First-principles data

- α-quartz SiO$_2$(0001) with a geminal silanol density of 9.7 nm⁻², band of the O-H stretch of hydrogen-bonded OH bonded to Si (the higher in wavenumber of 2 such; one mode per cell) at the reacting site after the step O-H* + SiMe3(NMe2) → O-SiMe3* + HNMe2, A$_{cell}$ = 1.4 nm²: rev-vdW-DF2 (remark: the product may have lower forms) average interatomic distance in the bonds that stretch 0.988 angstrom